Simulation summary

zinc-blende InP (F-43m), Mg on In's site next to N on P's site, charge -1, C3v symmetry, local vibrational mode: the 3rd highest of 4, in a phonon gap
functional: RPBE at r²SCAN's lattice
remark: its lab check passed, but had no case like this
harmonic vibrational frequency (64-site supercell, single k-point): 221 cm-1

OH-terminated MgO(111) with a bridging OH density of 13.1 nm⁻², intact adsorbed ZrCl4, at a coverage of 1.09/nm²
functional: r²SCAN on r²SCAN+rVV10 geometries
E_vac(with adsorbate) − E_vac(without adsorbate): 3.92 eV

product complex of the vapor-phase ligand redistribution Al(CH3)2Cl + BBr3 → Al(CH3)BrCl + BBr2CH3, singlet state
functional: ωB97X-D3(BJ)
Al-C bond length (bond that breaks during the reaction): 3.83 Å
MBO of the Al–C bond that breaks in the reaction: 0.00
B-Br bond length (bond that breaks during the reaction): 2.15 Å
MBO of the B–Br bond that breaks in the reaction: 0.74
Al–Br distance (bond formed in the reaction): 2.42 Å
bond order (Mayer) of the Al–Br bond formed on going from reactants to products: 0.70

zinc-blende SiC, Fe at an interstitial site, ground-state configuration along the migration path
functional: HSE06
remark: not checked against measurements
elastic dipole P at charge +2, Fermi level at the valence band maximum, with Pij = P δij (positive for expansion of the host): 8.4 eV

amorphous hydrogenated carbon (a-C:H) containing 36 at.% hydrogen (C96H54 model), reaction C-C + HBr → C-Br + H-C of one molecule with one C-C bond, at one 1.58 Å bond picked for a low transition state, with the attacked C bonded to 4 C, and the leaving C to 1 H and 2 C at angles of 110° and 125° to the bond
functional: r²SCAN+rVV10
remark: the glass is a bond-switching model; the molecule is no longer intact at the start
ZPE correction to the energy of the reactant complex (relative to the isolated molecule and pristine glass): 0.17 eV

the aqueous cleavage of the Ge-O bond of Ge(OH)3-OSiH3 (a cluster model of SiGe's oxide) by water, 4 further explicit waters, in pure water, associative path
functional: PBE0-D3(BJ)/SMD//B3LYP-D4
remark: this method missed its lab check; the change with temperature is unreliable
log10 of the per-bond transition state theory rate in s⁻¹ at 80 °C in pure H2O: 3.7
log10 of the per-bond transition state theory rate in s⁻¹ at 160 °C in pure H2O: 3.2

α-quartz SiO2, complex formed by Al replacing Si and C replacing Si, M_tot = 1 μ_B at q = 0, M_tot = 0 μ_B at q = -1
functional: r²SCAN
remark: one vibration describes it poorly; from an extrapolated curve; such barriers missed their lab check, and real ones can be far lower
classical hole capture barrier at charge -1 from the configuration coordinate diagram: 0.04 eV

Al/Al(111), single adatom at a B-type step with alternating Al and W edge atoms
functional: transition-state theory on RPBE with r²SCAN+rVV10's prefactor
remark: the same calculation in r2SCAN+rVV10 missed its lab check on barriers; the added element's arrangement is assumed; only a scale, as the barrier is under 3 kT
per-path rate constant for interlayer hopping down the step at 25 °C: 1.5e+11 s⁻¹
per-path rate constant for interlayer hopping down the step at 100 °C: 2.7e+11 s⁻¹
per-path rate constant for interlayer hopping down the step at 250 °C: 5.3e+11 s⁻¹
per-path rate constant for interlayer hopping down the step at 400 °C: 7.7e+11 s⁻¹

β-Si3N4 (P63/m), Rh on Si's site, charge -1, spin 1, about C1 symmetry, nucleus: Si with 4 N at 1.66 to 1.76 Å, 2.91 Å from the atom with the most spin
functional: HSE06
remark: the isotropic part lacks core polarization
²⁹Si HFC Axx (principal value of smallest magnitude): -2.75 MHz
²⁹Si A-tensor principal component of second-largest magnitude: -3.88 MHz
largest-magnitude principal value of the ²⁹Si hyperfine tensor: -4.67 MHz

amorphous In-Ga-Zn oxide (In:Ga:Zn = 1:2:1), O atom (bonded to 1 In, 1 Ga and 1 Zn; 2.66 Å from the defect) at interstitial H (charge +1; as a hydroxyl; nearest metals Ga at 2.4 Å, Zn at 2.6 Å, Ga at 2.7 Å, Ga at 3.3 Å and In at 3.4 Å)
functional: r²SCAN
remark: not checked against measurements; a learned potential made the glass; without the cell's charged background, about 0.2 eV higher per unit of positive charge; with the core hole its sign may differ
O 1s binding energy shift without final-state effects, relative to the O average in the defect-free film: 0.55 eV
initial-state chemical shift of the O 1s XPS binding energy from the same atom's defect-free value: 0.30 eV

reaction Ru(cyclo[C(CH2CH2)CHCHCHCH])(EtCp)* → Ru(EtCp)* + cyclo[C(CH2CH2)CHCHCHCH]* on Al/Ru-terminated RuAl(110)
functional: harmonic transition-state theory on optB88-vdW//rev-vdW-DF2
remark: the same calculation in rev-vdW-DF2 missed its lab check on barriers; an adsorbate's ring lies on the surface, and has nearly left its metal
log10(kf/s⁻¹) at 200 °C: 7.2
log10(kf/s⁻¹) at 300 °C: 8.3
log10(kf/s⁻¹) at 400 °C: 9.1

zircon (ZrSiO4), interstitial In diffusion, path: the lowest for long-range travel along one line, charge +3
functional: PBEsol
remark: not checked against measurements
migration energy barrier: 0.21 eV

a-Ga-Zn-O (cation ratio Ga:Zn = 1:5), O atom (bonded to 1 Ga and 2 Zn at 1.80 to 1.98 Å), defect-free quenched configuration #3
functional: r²SCAN with semicore states
remark: such values missed their lab check; a learned potential made the glass
¹⁷O NMR quadrupolar coupling parameter C_Q: 4.84 MHz

In_Hf near the a-HfO2/a-InGa3Zn2O8 interface, z = 5.7 Å into a-HfO2 (z = 0 at interface 2), bonding neighbors: 7 O
functional: HSE06
remark: one site in one model; a metastable level; involves a charge at which the stack's own anions bond to each other; not converged with the cell's size; this method missed its lab check; includes rebonding
ΔQ (+1/0): 11.3 amu^½ Å

α-Al2O3 (R-3c), interstitial Ni, net spin 1 μB at charge +3 and 2 μB at charge +2
functional: r²SCAN
remark: such energies were too low in their lab check
vertical PL energy, conduction band electron captured by the defect at q = +3: 5.59 eV
vertical photoionization energy for hole emission from charge state +3: 1.56 eV

monoclinic HfO2(-111) after fluorination to a coverage of 18.3 F/nm², recoil ejection of O from the surface, one run with a 14.48 eV kick on the O atom 1.84 Å under the highest atom, 3-fold O-Hf bonded to the surface, 50° from the outward normal at a random open azimuth, 1.31 nm² surface cell at 0 K
functional: r²SCAN molecular dynamics
outward normal displacement of O at t = 70.88 fs: 3.58 Å
outward normal displacement of O at t = 85.28 fs: 4.08 Å

WN (Pm-3m), interstitial B diffusion, exposed to B2H6 and H2 at 1 bar each, extrapolated from infinite dilution, ignoring compound formation
functional: RPBE + harmonic transition-state theory on rescaled r²SCAN geometries and vibrations
remark: not checked against measurements; a lower path may have been missed; beyond the dilute limit, so only a formal value
log10 P (permeability in atoms/m/s, T = 100 °C): -38.4
log10 P (permeability in atoms/m/s, T = 400 °C): -8.7
log10 P (permeability in atoms/m/s, T = 800 °C): 5.2

rutile-phase GeO2 (space group P42/mnm) with 2.08% of the Ge atoms replaced by Sb (7.5×10²⁰ cm⁻³), periodic dopants in the neutral charge state, lattice vectors of the r2SCAN-relaxed undoped host, spin-orbit effects omitted
functional: TASK on r²SCAN geometries
remark: not checked against measurements
rms electron–impurity matrix element times supercell volume at momentum transfer 0.62 Å⁻¹, 1.07 eV from the band edge: 140 eV Å³

O dangling bond (backed by three Hf) with added H near the interface of amorphous HfO2 on monolayer WS2, 1.9 Å from interface 1 on the amorphous HfO2 side
functional: r²SCAN+rVV10
remark: one site in one model; a lower structure may be missing; not checked against measurements
ΔE of passivation with a H2 molecular reference at EF = E_midgap(1L WS2), negative = exothermic: -1.03 eV

Mg-alloyed rock-salt CaO containing 1 Mg in place of Ca per 16 formula units, stress-free, space group Im-3m, pseudocubic axes a ≤ b ≤ c, single domain at 0 K and fixed strain
functional: r²SCAN+rVV10 with PBEsol's Born charges and ε∞
remark: not checked against measurements
c-axis large-signal dielectric constant κ for a ±1 MV/cm field swing: 15.9
change in c-axis polarization from 0 to 1 MV/cm: 1.32 μC/cm²
energy stored per unit volume in a 1 MV/cm field parallel to c: 0.66 J/cm³

gas-phase dissociative ionization e⁻ + Cr(CO)5(CNMe) → Cr(CO)4(CNMe)⁺ + CO + 2 e⁻, CNMe: methyl isocyanide
functional: PBE0-D3(BJ)//ωB97X-D3(BJ)
remark: the double hybrid and the other functionals disagree; a ground state's spin is unsure
thermodynamic threshold (T = 0 K): 8.89 eV

a-In-Ga-O (cation ratio In:Ga = 3:1), In atom (bonded to 5 O; to 6 O without the defect; 2.33 Å from the defect) at an O vacancy (charge +2; the missing O was bonded to 3 In and 1 Ga; nearest metals In at 2.2 Å, Ga at 2.2 Å, In at 2.3 Å, In at 2.5 Å and In at 3.3 Å)
functional: LAK on r²SCAN geometries
remark: such values missed their lab check, which had only other elements; a learned potential made the glass; the structure isn't a minimum in HSE06; the sign means little, as η is near 1
¹¹⁵In nuclear quadrupole coupling constant (C_Q): -176 MHz

cleavage of the Si–N bond of the silicon nitride cluster model SiF3-N(SiH3)2 by HF in aqueous solution, explicit solvation by 6 further H2O, 1 mol dm⁻³ etchant, by an associative mechanism
functional: ωB97M-V/SMD//B3LYP-D4
remark: this method missed its lab check; no saddle was found, so a constrained structure stands in for it
ΔEel(separated reactants → TS1, Si–F formation + H transfer): -26.7 kJ/mol

W (Im-3m), dissolved Y
functional: PBEsol on r²SCAN geometries
remark: the same calculation in r2SCAN missed its lab check on differences between solutes
equilibrium activation energy for diffusion by the vacancy mechanism, relative to its most stable site: 4.86 eV

reaction Cu(acac)2* → Cu(acac)* + acac* on Al-terminated θ-CuAl2(001) precovered with 1.6 acac per nm², 1.83 nm² cell, acac: acetylacetonate
functional: r²SCAN+rVV10//rev-vdW-DF2
remark: the same calculation in rev-vdW-DF2 missed its lab check on clean surfaces' barriers; the saddle has no imaginary mode on a rigid slab; the surface itself rearranges; the layer rearranges into a higher form than its reference, and a lower one may exist; the saddle is mainly another motion than the bond's breaking; the clean surface's value is doubtful
ΔEa,app (covered − clean), with gas-phase reference states: 0.30 eV

SiCl4* → SiCl3* + Cl* on the Ni-terminated δ-Ni2Si(100) surface (b < a < c setting) with 15.3 Si/nm² preadsorbed, surface cell area 1.05 nm²
functional: RPBE//rev-vdW-DF2
reverse Ea relative to isolated adsorbed products: 1.44 eV
ETS − E(gas-phase reactant): 1.18 eV

interstitial O near the Ge(001)/GeO2 interface, 3.8 Å into the Ge from interface 1, bonded to 2 Ge at charge 0, Fermi level at the VBM of Ge, against O2 molecules
functional: r²SCAN
remark: one site in one model; not converged with the cell's size; not checked against measurements
E^f (q = 0): -1.83 eV

amorphous In-Ga-Zn-O (In:Ga:Zn = 10:1:1), O atom (bonded to 4 In; 2.80 Å from the defect) at an O vacancy holding two H (charge 0; as two H on metals; the missing O was bonded to 2 In and 1 Ga; nearest metals In at 1.8 Å, In at 2.1 Å, Ga at 2.9 Å, In at 3.2 Å and In at 3.5 Å)
functional: r²SCAN
remark: not checked against measurements; a learned potential made the glass; with the core hole its sign may differ
O 1s binding energy shift without final-state effects, relative to the O average in the defect-free film: 0.31 eV
initial-state chemical shift of the O 1s XPS binding energy from the same atom's defect-free value: 0.06 eV

step Al(CH3)2ClI* → Al(CH3)ClI* + CH3* on the (001) surface of η2-CuAl (b < c < a) with Al/Cu termination
functional: harmonic transition-state theory on RPBE//rev-vdW-DF2
log10(kf/s⁻¹) at 200 °C: 1.4
log10(kf/s⁻¹) at 300 °C: 3.2
log10(kf/s⁻¹) at 400 °C: 4.5
log10 of the reverse rate constant in s⁻¹ at 300 °C, per site at unit coverages: -1.2

Pd2Si (P-62m), Sn diffusion via vacancies, occupying the Pd lattice site, associated with a missing Pd atom
functional: optB86b-vdW on r²SCAN geometries
remark: not checked against measurements; an upper bound; activation energies built on it missed their lab check
activation energy for migration within the (001) plane: 1.36 eV
highest saddle-point energy for solute jumps, relative to the most stable solute–vacancy pair: 0.41 eV

formation of AlCl2* and Cl* from AlCl3* on the Al/Ni-terminated NiAl(110) slab with PF3 preadsorbed at a surface density of 3.2 nm⁻², surface cell area 0.94 nm²
functional: RPBE//rev-vdW-DF2
ETS − E(gas-phase reactant): 0.59 eV
ΔEa,app (covered − clean), with gas-phase reference states: 0.91 eV

Zr_i in amorphous Si3N4, q = +2, midgap Fermi level, mean over the most stable site in each supercell
functional: r²SCAN
remark: not checked against measurements; a learned potential made the glass; the guest binds to a flaw of the glass in some cells
solution energy with respect to elemental bulk Zr: 0.31 eV
E_sol vs. isolated Zr atom: -5.36 eV